Task: estimate the BLYP result for Sn2PbCdS4 [P4/mmm, No. 123].
Answer: DOS within ~0.4 eV of EF 0.151 states/eV per atom

Task: estimate the DFT (r2SCAN) result for S on the Te site (site 2 of 3) in PtPd2Te6 [P-3m1, No. 164] (site fraction 1/24).
Answer: DOS within ~0.4 eV of EF 0.434 states/eV per atom